1. La2RhTe in R-3m: r2SCAN (remark: without LO-TO splitting) highest zone-center phonon 145 cm-1
2. Rb2LiAlF6 in P-3m1, -2% biaxial strain in the (11-20) plane: PET-MAD-S 1.6 (machine-learned potential) (remark: without LO-TO splitting) highest zone-center phonon 746 cm-1
3. Ag2Br4Pb in C2/m, no. 12, under biaxial strain of +1.5% in the (010) plane, other dimensions fixed: MACE-MPA-0 (machine-learned potential) (remark: without LO-TO splitting) highest zone-center phonon 149 cm-1
4. Cu2CdSnSe3Te in Cm, -1.5% biaxial strain in the (010) plane, other dimensions held: PET-OMAD-S+D3(BJ) (machine-learned potential) (remark: without LO-TO splitting) highest zone-center phonon 241 cm-1
5. BiGeTe3 in R-3, no. 148, uniaxial strain ∥ [1-100]: +1.5%: r²SCAN+D3(BJ) (remark: without LO-TO splitting) highest zone-center phonon 289 cm-1
6. LaThN2I in P21/m, at 1 GPa: HISS+SOC (remark: without LO-TO splitting) highest zone-center phonon 634 cm-1
7. CsLiMnTe2 in I-4m2, no. 119: PBEsol (remark: not the ground state; without LO-TO splitting) highest zone-center phonon 325 cm-1
8. Ga3AlP3Sb in R3m, on the lattice of Ga3AlAs3Sb: PET-OMat-S (machine-learned potential) (remark: without LO-TO splitting) highest zone-center phonon 345 cm-1
9. STeY2 in R3m, no. 160: LDA (remark: without LO-TO splitting) highest zone-center phonon 325 cm-1
10. InIrRhZr in I-4m2, no. 119: PBEsol (remark: without LO-TO splitting) highest zone-center phonon 215 cm-1
11. B2NP in P-4m2, no. 115, under 8 GPa: r2SCAN (remark: without LO-TO splitting) highest zone-center phonon 948 cm-1
12. NiRuSc2 in P4/mmm, no. 123: PET-OMAD-S (machine-learned potential) (remark: without LO-TO splitting) highest zone-center phonon 317 cm-1
13. Ge2Nb2O7 in C2/m, no. 12: MACE-MPA-0 (machine-learned potential) (remark: without LO-TO splitting) highest zone-center phonon 715 cm-1
14. CuInPtSc in F-43m, no. 216: HSE12 (remark: without LO-TO splitting) highest zone-center phonon 231 cm-1
15. La2Rh in Fm-3m, no. 225: PET-OMat-S (machine-learned potential) (remark: without LO-TO splitting) highest zone-center phonon 92 cm-1
16. AlBi2CrO6 in R3, no. 146, with the lattice vectors of Bi2CrGaO6: PBEsol (remark: without LO-TO splitting) highest zone-center phonon 657 cm-1
17. Sc2RhZn in P4/mmm: PBEsol (remark: without LO-TO splitting) highest zone-center phonon 265 cm-1
18. Ni2SnZr2 in Cmmm, no. 65: HSE06 (remark: without LO-TO splitting) highest zone-center phonon 250 cm-1
19. CsF6GaSn in P1, no. 1, uniaxial strain ∥ [001]: -3.6%: HSE06 (remark: doubtful: this method may have relaxed the cell to another structure than the given one; without LO-TO splitting) highest zone-center phonon 571 cm-1
20. HfSn2S5Se in Cm, -4.5% uniaxial strain along [001], other dimensions held: PET-MAD-S 1.6+D3(BJ) (machine-learned potential) (remark: without LO-TO splitting) highest zone-center phonon 348 cm-1
21. Mo3Nb2 in R-3m, no. 166, under 4 GPa: r2SCAN (remark: without LO-TO splitting) highest zone-center phonon 253 cm-1
22. B2Fe in Pmmn, no. 59: r2SCAN (remark: without LO-TO splitting) highest zone-center phonon 854 cm-1
23. AlGa2InP4 in I-42m, no. 121: HSE06 (remark: without LO-TO splitting) highest zone-center phonon 451 cm-1
24. InN2Sc in Pmmn, no. 59: r2SCAN (remark: without LO-TO splitting) highest zone-center phonon 583 cm-1